First-principles data

We ran r²SCAN on the (112̄6) facet of LiMg₈Au₆ (No. 148) and found that its work function Φ is 3.79 eV.

We ran r²SCAN on the (11-24) surface of SrZnGa (P63/mmc) and found that its work function Φ is 2.83 eV.

We ran r²SCAN on the (011) facet of Nb₂NiSi₂ (No. 71) (spin-restricted) and found that its work function Φ is 4.43 eV.

We ran r²SCAN on the (101̄0) facet of Ti₄PN₃ (No. 194) and found that its work function Φ is 3.61 eV.

When the (211) facet of AuSi (No. 62) is calculated with r²SCAN, the work function Φ is 4.79 eV.

We ran r²SCAN on the (511̄) facet of Fe₈Al₂Ge (No. 12) and found that its work function Φ is 4.66 eV.

We ran r²SCAN on the (10-12) surface of HoMn2 (P63/mmc) and found that its work function Φ is 3.33 eV.

When the (010) facet of LaPdCd₂ (No. 63) is calculated with r2SCAN+rVV10, the work function Φ is 3.08 eV.

We ran r²SCAN on the (001) facet of Zr₂V₂C₃ (No. 12) and found that its work function Φ is 3.95 eV.

When the (101) facet of MnIr₂ (No. 139) is calculated with r2SCAN+rVV10, the work function Φ is 4.65 eV.

When the (022̄1) facet of In₂Te (No. 164) is calculated with r²SCAN, the work function Φ is 3.79 eV.

We ran r²SCAN on the (131) facet of YGe₃ (No. 63) and found that its work function Φ is 3.90 eV.

When the (001) facet of Mn₄Co₅Ga (No. 123) is calculated with r²SCAN, the work function Φ is 4.40 eV.

We ran r²SCAN on the (331) facet of Heusler Pd₂MnAl and found that its work function Φ is 4.31 eV.

When the (110) surface of V3InN (Pm-3m) is calculated with r²SCAN, the work function Φ is 3.86 eV.

When the (105) facet of Y₂SiSe (No. 141) is calculated with r²SCAN, the work function Φ is 3.63 eV.

When the (120) facet of Ti₃Si (No. 86) is calculated with PBEsol, the work function Φ is 3.99 eV.

We ran r²SCAN on the (100) facet of Zr₂NbC (No. 12) and found that its work function Φ is 3.49 eV.

When the (0001) facet of RbCd₄As₃ (No. 166) is calculated with r²SCAN, the work function Φ is 1.21 eV.

When the (0001) facet of Pt₂Se₃ (No. 166) is calculated with r²SCAN, the work function Φ is 5.13 eV.

We ran r2SCAN+rVV10 on the (101̄7) facet of In₃Se (No. 166) and found that its work function Φ is 3.99 eV.

When the (100) facet of Sr₄Ta₂₅O₄₀ (No. 10) is calculated with r²SCAN, the work function Φ is 3.19 eV.

When the (0001) facet of Ba₃IrN₃ (No. 176) is calculated with r2SCAN+rVV10, the work function Φ is 2.57 eV.

When the (103) surface of Co4Be3B (P4/mmm) is calculated with PBEsol, the work function Φ is 4.92 eV.